DFT results

Calculations on electrons in In3AlAs4 (P-43m) with r2SCAN + spin-orbit coupling (remark: The undoped crystal's own electrons and holes change the coefficient by 10 μV/K or more up to 10¹⁸ per cm³ at 900 K, and the second set's often at heavier doping and lower temperature too. Those values hang on the gap, and on giving electrons and holes the same relaxation time. r2SCAN usually makes a gap too narrow. HSE06 gives these bands a gap of 0.93 eV) yield a Seebeck coefficient S at T = 600 K and doping concentration 1e+18 cm⁻³ of -228 uV/K and a Seebeck coefficient S at T = 600 K and doping concentration 1e+19 cm⁻³ of -88 uV/K. Calculations on p-type conduction in hexagonal lead(II) selenide (P63mc) with HSE06 + spin-orbit coupling yield a Seebeck coefficient S at T = 600 K and doping concentration 1e+18 cm⁻³ of 5 uV/K, a Seebeck coefficient S at T = 600 K and doping concentration 1e+19 cm⁻³ of 121 uV/K and a Seebeck coefficient S at T = 600 K and doping concentration 1e+20 cm⁻³ of 116 uV/K. With r2SCAN + spin-orbit coupling, we obtain for p-type conduction in tetragonal Se4SiZn2 (I-42m) a Seebeck coefficient S at T = 600 K and doping concentration 1e+18 cm⁻³ of 769 uV/K, a Seebeck coefficient S at T = 600 K and doping concentration 1e+19 cm⁻³ of 571 uV/K, a Seebeck coefficient S at T = 600 K and doping concentration 1e+20 cm⁻³ of 375 uV/K and a Seebeck coefficient S at T = 600 K and doping concentration 1e+21 cm⁻³ of 188 uV/K. Calculations on electrons in B-type Sc2O3 (C2/m) with r2SCAN + spin-orbit coupling yield a Seebeck coefficient S at T = 600 K and doping concentration 1e+18 cm⁻³ of -737 uV/K, a Seebeck coefficient S at T = 600 K and doping concentration 1e+19 cm⁻³ of -539 uV/K, a Seebeck coefficient S at T = 600 K and doping concentration 1e+20 cm⁻³ of -343 uV/K and a Seebeck coefficient S at T = 600 K and doping concentration 1e+21 cm⁻³ of -163 uV/K. With HSE06, we obtain for electron carriers in cubic CDyRh3 (Pm-3m) a Seebeck coefficient S at T = 600 K and doping concentration 1e+18 cm⁻³ of -11 uV/K, a Seebeck coefficient S at T = 600 K and doping concentration 1e+19 cm⁻³ of -11 uV/K, a Seebeck coefficient S at T = 600 K and doping concentration 1e+20 cm⁻³ of -12 uV/K and a Seebeck coefficient S at T = 600 K and doping concentration 1e+21 cm⁻³ of -16 uV/K. With r2SCAN + spin-orbit coupling, we obtain for p-type conduction in tetragonal BeCN2 (I-42d) a Seebeck coefficient S at T = 600 K and doping concentration 1e+18 cm⁻³ of 774 uV/K, a Seebeck coefficient S at T = 600 K and doping concentration 1e+19 cm⁻³ of 576 uV/K, a Seebeck coefficient S at T = 600 K and doping concentration 1e+20 cm⁻³ of 378 uV/K and a Seebeck coefficient S at T = 600 K and doping concentration 1e+21 cm⁻³ of 187 uV/K. With HSE06 + spin-orbit coupling, we obtain for electrons in Ga2GeS (I-42d) a Seebeck coefficient S at T = 600 K and doping concentration 1e+18 cm⁻³ of -302 uV/K, a Seebeck coefficient S at T = 600 K and doping concentration 1e+19 cm⁻³ of -148 uV/K and a Seebeck coefficient S at T = 600 K and doping concentration 1e+20 cm⁻³ of -131 uV/K. Calculations on electron carriers in clinoenstatite-type magnesium metagermanate with r2SCAN + spin-orbit coupling yield a Seebeck coefficient S at T = 600 K and doping concentration 1e+18 cm⁻³ of -460 uV/K, a Seebeck coefficient S at T = 600 K and doping concentration 1e+19 cm⁻³ of -266 uV/K and a Seebeck coefficient S at T = 600 K and doping concentration 1e+20 cm⁻³ of -102 uV/K. Calculations on holes in B2AsP (I-42d) with r2SCAN + spin-orbit coupling yield a Seebeck coefficient S at T = 600 K and doping concentration 1e+18 cm⁻³ of 582 uV/K, a Seebeck coefficient S at T = 600 K and doping concentration 1e+19 cm⁻³ of 386 uV/K, a Seebeck coefficient S at T = 600 K and doping concentration 1e+20 cm⁻³ of 203 uV/K and a Seebeck coefficient S at T = 600 K and doping concentration 1e+21 cm⁻³ of 68 uV/K. With HSE06 + spin-orbit coupling, we obtain for electron carriers in monoclinic Ag2Al2STe3 (C2) a Seebeck coefficient S at T = 600 K and doping concentration 1e+18 cm⁻³ of -370 uV/K, a Seebeck coefficient S at T = 600 K and doping concentration 1e+19 cm⁻³ of -184 uV/K and a Seebeck coefficient S at T = 600 K and doping concentration 1e+20 cm⁻³ of -63 uV/K. Calculations on p-type conduction in orthorhombic C2PrRh (Amm2) with r2SCAN + spin-orbit coupling (remark: The undoped crystal's own electrons and holes change the coefficient by 10 μV/K or more up to 10²¹ per cm³ at 300 K, up to 10²¹ at 600 K and up to 10²¹ at 900 K, and the second set's often at heavier doping and lower temperature too. Those values, of which some even have their sign reversed, hang on the overlap, and on giving electrons and holes the same relaxation time. r2SCAN can close a real gap) yield a Seebeck coefficient S at T = 600 K and doping concentration 1e+18 cm⁻³ of -14 uV/K, a Seebeck coefficient S at T = 600 K and doping concentration 1e+19 cm⁻³ of -14 uV/K, a Seebeck coefficient S at T = 600 K and doping concentration 1e+20 cm⁻³ of -13 uV/K and a Seebeck coefficient S at T = 600 K and doping concentration 1e+21 cm⁻³ of -10 uV/K. Calculations on electrons in PbTeO3 (P41) with r2SCAN + spin-orbit coupling yield a Seebeck coefficient S at T = 600 K and doping concentration 1e+18 cm⁻³ of -680 uV/K, a Seebeck coefficient S at T = 600 K and doping concentration 1e+19 cm⁻³ of -482 uV/K, a Seebeck coefficient S at T = 600 K and doping concentration 1e+20 cm⁻³ of -287 uV/K and a Seebeck coefficient S at T = 600 K and doping concentration 1e+21 cm⁻³ of -111 uV/K. Calculations on electron carriers in rhombohedral cadmium(II) chloride (R-3m) with r2SCAN + spin-orbit coupling yield a Seebeck coefficient S at T = 600 K and doping concentration 1e+18 cm⁻³ of -461 uV/K, a Seebeck coefficient S at T = 600 K and doping concentration 1e+19 cm⁻³ of -267 uV/K and a Seebeck coefficient S at T = 600 K and doping concentration 1e+20 cm⁻³ of -102 uV/K. Calculations on p-type conduction in rhombohedral Mo2O11V2 (R-3m) with r2SCAN + spin-orbit coupling (remark: The undoped crystal's own electrons and holes change the coefficient by 10 μV/K or more up to 10¹⁸ per cm³ at 600 K and up to 10¹⁹ at 900 K, and the second set's often at heavier doping and lower temperature too. Those values, of which some even have their sign reversed, hang on the gap, and on giving electrons and holes the same relaxation time. r2SCAN usually makes a gap too narrow. HSE06 gives these bands a gap of 1.74 eV) yield a Seebeck coefficient S at T = 600 K and doping concentration 1e+18 cm⁻³ of 807 uV/K, a Seebeck coefficient S at T = 600 K and doping concentration 1e+19 cm⁻³ of 624 uV/K, a Seebeck coefficient S at T = 600 K and doping concentration 1e+20 cm⁻³ of 426 uV/K and a Seebeck coefficient S at T = 600 K and doping concentration 1e+21 cm⁻³ of 232 uV/K. With r2SCAN + spin-orbit coupling, we obtain for electrons in YAg3P2S8 (C2/c) a Seebeck coefficient S at T = 600 K and doping concentration 1e+18 cm⁻³ of -662 uV/K, a Seebeck coefficient S at T = 600 K and doping concentration 1e+19 cm⁻³ of -465 uV/K, a Seebeck coefficient S at T = 600 K and doping concentration 1e+20 cm⁻³ of -272 uV/K and a Seebeck coefficient S at T = 600 K and doping concentration 1e+21 cm⁻³ of -97 uV/K. With HSE06 + spin-orbit coupling, we obtain for holes in ZrOSe (P213) a Seebeck coefficient S at T = 600 K and doping concentration 1e+18 cm⁻³ of 609 uV/K, a Seebeck coefficient S at T = 600 K and doping concentration 1e+19 cm⁻³ of 412 uV/K, a Seebeck coefficient S at T = 600 K and doping concentration 1e+20 cm⁻³ of 221 uV/K and a Seebeck coefficient S at T = 600 K and doping concentration 1e+21 cm⁻³ of 80 uV/K. With r2SCAN + spin-orbit coupling, we obtain for holes in K2Mg(H2P2O7)2·2H2O (P-1) (remark: The holes are so heavy that they may hop rather than move in bands, which the calculation assumes) a Seebeck coefficient S at T = 600 K and doping concentration 1e+18 cm⁻³ of 809 uV/K, a Seebeck coefficient S at T = 600 K and doping concentration 1e+19 cm⁻³ of 611 uV/K, a Seebeck coefficient S at T = 600 K and doping concentration 1e+20 cm⁻³ of 412 uV/K and a Seebeck coefficient S at T = 600 K and doping concentration 1e+21 cm⁻³ of 210 uV/K. Calculations on electrons in Cs2Pd3S4 (Fmmm) with r2SCAN + spin-orbit coupling yield a Seebeck coefficient S at T = 600 K and doping concentration 1e+18 cm⁻³ of -749 uV/K, a Seebeck coefficient S at T = 600 K and doping concentration 1e+19 cm⁻³ of -550 uV/K, a Seebeck coefficient S at T = 600 K and doping concentration 1e+20 cm⁻³ of -352 uV/K and a Seebeck coefficient S at T = 600 K and doping concentration 1e+21 cm⁻³ of -158 uV/K. Calculations on holes in wurtzite AlSb (P63mc) with r2SCAN + spin-orbit coupling (remark: The undoped crystal's own electrons and holes change the coefficient by 10 μV/K or more up to 10¹⁸ per cm³ at 900 K, and the second set's often at heavier doping and lower temperature too. Those values hang on the gap, and on giving electrons and holes the same relaxation time. r2SCAN usually makes a gap too narrow. HSE06 gives these bands a gap of 1.42 eV) yield a Seebeck coefficient S at T = 600 K and doping concentration 1e+18 cm⁻³ of 494 uV/K, a Seebeck coefficient S at T = 600 K and doping concentration 1e+19 cm⁻³ of 304 uV/K, a Seebeck coefficient S at T = 600 K and doping concentration 1e+20 cm⁻³ of 150 uV/K and a Seebeck coefficient S at T = 600 K and doping concentration 1e+21 cm⁻³ of 48 uV/K. Calculations on p-type conduction in rhombohedral AlGeSe (R-3m) with HSE06 + spin-orbit coupling yield a Seebeck coefficient S at T = 600 K and doping concentration 1e+18 cm⁻³ of 483 uV/K, a Seebeck coefficient S at T = 600 K and doping concentration 1e+19 cm⁻³ of 288 uV/K and a Seebeck coefficient S at T = 600 K and doping concentration 1e+20 cm⁻³ of 128 uV/K. With r2SCAN + spin-orbit coupling, we obtain for p-type conduction in triclinic cesium tetradecahydrononaborate (P-1) (remark: The holes are so heavy that they may hop rather than move in bands, which the calculation assumes) a Seebeck coefficient S at T = 600 K and doping concentration 1e+18 cm⁻³ of 774 uV/K, a Seebeck coefficient S at T = 600 K and doping concentration 1e+19 cm⁻³ of 576 uV/K, a Seebeck coefficient S at T = 600 K and doping concentration 1e+20 cm⁻³ of 377 uV/K and a Seebeck coefficient S at T = 600 K and doping concentration 1e+21 cm⁻³ of 171 uV/K. With HSE06 + spin-orbit coupling, we obtain for p-type conduction in orthorhombic antimony sulfobromide (Pnma) a Seebeck coefficient S at T = 600 K and doping concentration 1e+18 cm⁻³ of 687 uV/K, a Seebeck coefficient S at T = 600 K and doping concentration 1e+19 cm⁻³ of 490 uV/K, a Seebeck coefficient S at T = 600 K and doping concentration 1e+20 cm⁻³ of 300 uV/K and a Seebeck coefficient S at T = 600 K and doping concentration 1e+21 cm⁻³ of 148 uV/K. With r2SCAN + spin-orbit coupling, we obtain for p-type conduction in monoclinic CaGeO8P2 (C2/c) a Seebeck coefficient S at T = 600 K and doping concentration 1e+18 cm⁻³ of 722 uV/K, a Seebeck coefficient S at T = 600 K and doping concentration 1e+19 cm⁻³ of 524 uV/K, a Seebeck coefficient S at T = 600 K and doping concentration 1e+20 cm⁻³ of 329 uV/K and a Seebeck coefficient S at T = 600 K and doping concentration 1e+21 cm⁻³ of 154 uV/K. With HSE06 + spin-orbit coupling, we obtain for electron carriers in hexagonal La3P5Ti (P63/mcm) a Seebeck coefficient S at T = 600 K and doping concentration 1e+18 cm⁻³ of 12 uV/K, a Seebeck coefficient S at T = 600 K and doping concentration 1e+19 cm⁻³ of 12 uV/K, a Seebeck coefficient S at T = 600 K and doping concentration 1e+20 cm⁻³ of 13 uV/K and a Seebeck coefficient S at T = 600 K and doping concentration 1e+21 cm⁻³ of 21 uV/K.